Simulation summary

According to GGA-PBEsol, CoPdCu (space group P-3m1, no. 164) (ε_biax = +1.5% in the (0001) plane) (remark: doubtful) has a mean in-plane stress (negative in compression) of 4.968 GPa.

At the GGA-PBEsol level, BST50 (space group Amm2, no. 38) (remark: without LO-TO splitting) shows a maximum zone-center phonon frequency (no LO-TO splitting) of 715 cm-1.

According to GGA-PBEsol, HoFe₂Sn₂ (space group I4/mmm, no. 139) has a mean atomic volume of 20 Å³/atom.

At the GGA-PBEsol level, FeNiO₂ (space group P3m1, no. 156) shows a mean density of states in a window of roughly ±0.4 eV centred on E_F of 0.830 states/eV per atom, a spin polarization around the Fermi energy of -68.47 % and a max. atomic spin moment m_s of 3.633 μB.

According to GGA-PBEsol, TaCr₃Si₄ (space group R3, no. 146) (uniaxial [0001] strain of +2%) has a mean strain normal to the load axis of -0.546 %.

According to PET-OMAD-S (machine-learned potential), InAlN₂ (space group Cm, no. 8) has a mean atomic volume of 13 Å³/atom.

According to LDA, BiLiOS (space group P4/nmm, no. 129) has a bulk modulus B_0 of 79 GPa.

According to GGA-PBE, VFeCoNi (space group Pmmm, no. 47) (remark: doubtful) has a mean atomic volume of 11 Å³/atom.